formula; space group; case; method; frequency at which the normalised accumulated lattice thermal conductivity reaches 50% [cm-1]; frequency at which the normalised accumulated lattice thermal conductivity reaches 90% [cm-1]
K2NaAlO3; Cmme, orthorhombic; 600 K; DFT (r2SCAN); 78; 419
Sr2CaPtO6; P21/c; at 600 K; DFT (r2SCAN); 53; 142
HfZrO4 (HZO); P21, monoclinic; 300 K; DFT (r2SCAN); 70; 250
ScVSbO6; C2/c, monoclinic; 300 K; r²SCAN+U; 76; 214
Cu2CdSiSe2S2; C2, monoclinic; 300 K; DFT (r2SCAN); 28; 56
Fe2SeS; P4mm; at 300 K; r²SCAN+rVV10; 47; 121
CsDyMo2O8; P2/c, monoclinic; 300 K; DFT (r2SCAN); 60; 377
CeAgGe; P63mc; at 300 K; DFT (r2SCAN); 41; 101
La3(TeO6)(BO3); P63, hexagonal; 600 K; DFT (r2SCAN); 45; 173
BaMn(PO4)2; C2/m, monoclinic; 300 K; r²SCAN+U; 94; 379
Cu2HfTe3; C2/m, monoclinic; 600 K; DFT (r2SCAN); 27; 60
NaNbO2F2; P21/c, monoclinic; 300 K; DFT (r2SCAN); 58; 529